First-principles data

Compound, Symmetry, Functional, Maximum volumetric magnetic entropy change for a field change of 5 T [mJ/(cm³ K)], ΔS_max magnitude (0–5 T) [J/(kg K)]
ReCr2O6, "P42/mnm, no. 136", classical Monte Carlo in a field (on HSE06's couplings and r2SCAN+U's moments), 58, 8.4